Calculated properties

Crystal	Symmetry	Functional	Mean ε2 over 800–2500 nm (interband only, no Drude term)
Pt9In2Ga	P4/mmm	r2SCAN	26